Simulation summary

Within r2SCAN, a cobalt-for-aluminum substitution (Co_Al) in ordered Ga0.25Al0.75P (space group P-43m) (an ordered alloy) is found to have a distance from the Co atom to its nearest neighbour, P (charge +1) of 2.21 Å, a displacement of the Co atom from the lattice site (charge +1) of 0.04 Å, a distance from the Co atom to its nearest neighbour, P (charge -1) of 2.29 Å and a displacement of the Co atom from the lattice site (charge -1) of 0.00 Å.